DFT results

When the fluorine-gallium pair (F_i–Ga_Si) in 4H-silicon carbide (4H polytype, charge 0, Cs symmetry, atom: the defect's F, with 1 C and 1 Ga as neighbours) is calculated with HSE06 at r²SCAN's lattice, the Einstein frequency along the stiffest axis (all other atoms fixed) is 782 cm⁻¹.